DFT results

When t-phase Hf0.75Zr0.25O2 (space group P42/nmc) (relaxed lattice parameters and positions (zero stress), one Hf24Zr8O64 SQS, no configurational averaging) is calculated with r2SCAN+rVV10 (remark: this method missed its lab check; functionals disagree widely), the mean static permittivity (at fixed strain) is 68.9, the lowest principal static permittivity (at fixed strain) is 17.2, the middle principal static permittivity (at fixed strain) is 93.3 and the highest principal static permittivity (at fixed strain) is 96.2.